Computed values

Formula; Symmetry; Method; Result
Co-Cl boracite (B7ClCo3O13); R3c, rhombohedral; r²SCAN+U; "field gradient Vzz (Co) 9.38 ×10²¹ V/m²; field gradient's asymmetry (Co) 0.54; quadrupole coupling size (Co) 95.2 MHz; highest NQR line (Co) 19.8 MHz; field gradient Vzz (Cl) -2.29 ×10²¹ V/m²; field gradient's asymmetry (Cl) 0.02"
orthorhombic Al4Pd2SrY; Amm2, orthorhombic; DFT-r2SCAN; "field gradient Vzz (Sr) -5.70 ×10²¹ V/m²; field gradient's asymmetry (Sr) 0.78; quadrupole coupling size (Sr) 42.1 MHz; highest NQR line (Sr) 6.65 MHz; field gradient Vzz (Y) -8.48 ×10²¹ V/m²; field gradient's asymmetry (Y) 0.88"
orthorhombic At2BrTl3; Immm, orthorhombic; r²SCAN+rVV10; "field gradient Vzz (At) 2.95 ×10²¹ V/m²; field gradient's asymmetry (At) 0.97; field gradient Vzz (Br) 2.05 ×10²¹ V/m²; field gradient's asymmetry (Br) 0.65; quadrupole coupling size (Br) 15.3 MHz; highest NQR line (Br) 8.18 MHz"
monoclinic Ag3Ba6Cu; P2_1/m, monoclinic; DFT-r2SCAN; "field gradient Vzz (Cu) -2.75 ×10²¹ V/m²; field gradient's asymmetry (Cu) 0.70; quadrupole coupling size (Cu) 14.6 MHz; highest NQR line (Cu) 7.90 MHz"
monoclinic FePTi2; P2_1/m, monoclinic; DFT-r2SCAN; "field gradient Vzz (Fe) 3.99 ×10²¹ V/m²; field gradient's asymmetry (Fe) 0.60; field gradient Vzz (P) 1.27 ×10²¹ V/m²; field gradient's asymmetry (P) 0.80"
orthorhombic B2CoCr2; Immm, orthorhombic; DFT-r2SCAN; "field gradient Vzz (Cr) -0.99 ×10²¹ V/m²; field gradient's asymmetry (Cr) 0.28; quadrupole coupling size (Cr) 3.61 MHz; highest NQR line (Cr) 1.83 MHz; field gradient Vzz (Co) -1.52 ×10²¹ V/m²; field gradient's asymmetry (Co) 0.80"
NaSbO3; Fd-3m; DFT-r2SCAN; "field gradient Vzz (Na) 2.73 ×10²¹ V/m²; field gradient's asymmetry (Na) 0.00; quadrupole coupling size (Na) 6.86 MHz; highest NQR line (Na) 3.43 MHz; field gradient Vzz (Sb) 0.83 ×10²¹ V/m²; field gradient's asymmetry (Sb) 0.00"
Sr2SnO(PO4)2; C2/c; DFT-r2SCAN; "field gradient Vzz (Sn) -23.0 ×10²¹ V/m²; field gradient's asymmetry (Sn) 0.04"